LaNi2GeN (C2/c), neutral N vacancy, 30-atom cell; GAM; density of states within about 0.4 eV of the Fermi level: 0.637 states/eV per atom
NbPd12Al3 (P4/mmm), Zn substituting for Pd (site 2 of 5), 8.33% Zn; MS1; density of states within about 0.4 eV of the Fermi level: 0.227 states/eV per atom
RhPt₂Zn₄ (I4/mmm); HSE06; density of states within about 0.4 eV of the Fermi level: 0.216 states/eV per atom
LaGa₄Al (Cmcm); SG4; density of states within about 0.4 eV of the Fermi level: 0.449 states/eV per atom
NbPtS₃Se (Pm), V(Pt)⁰ defect, 24-atom cell; LAK; density of states within about 0.4 eV of the Fermi level: 0.075 states/eV per atom
Co2WSi2 (I4/mmm), Mo substituting for W, 1 in 5; HSE12s; density of states within about 0.4 eV of the Fermi level: 0.386 states/eV per atom
Ta₄Pt₄SiGe₃ (Cm); r2SCAN; density of states within about 0.4 eV of the Fermi level: 0.331 states/eV per atom; shear modulus (Hill average): 79.40 GPa; Young's modulus (Hill average): 210.3 GPa; energy of mixing from TaPtGe and TaPtSi in the P21/m structure: 5.669 meV/atom; Poisson's ratio (Hill average): 0.324; longitudinal speed of sound in a polycrystal: 4.489 km/s
Ru2Co3Al5 (P4/mmm), neutral Co vacancy (14-fold site), 40-atom cell; r2SCAN; density of states within about 0.4 eV of the Fermi level: 0.473 states/eV per atom
Ca2Ni4InSi3 (P-4m2); TASK; density of states within about 0.4 eV of the Fermi level: 0.527 states/eV per atom
gamma TiAl, Zr(Ti) defect, 1 in 16; r2SCAN; density of states within about 0.4 eV of the Fermi level: 0.814 states/eV per atom
ZrTi₃B₂ (Cm); mBEEF; density of states within about 0.4 eV of the Fermi level: 0.771 states/eV per atom; energy of mixing from Zr2B and Ti2B in the C2/m structure: 42.01 meV/atom
Co3Al (Fm-3m), Ir substituting for Co (next to 4 Al and 4 Co), 1 in 24; r2SCAN; density of states within about 0.4 eV of the Fermi level: 0.780 states/eV per atom; spin polarisation near the Fermi level: -58.48 %; net spin moment of the cell: 38.07 μB; largest spin moment on one atom: 2.112 μB